With r2SCAN meta-GGA, we obtain for the CaIr2O6 (10-11) surface (P-31m, trigonal) (film thickness 13.2 Å) (remark: doubtful) a largest on-site spin moment of 0.880 μ_B.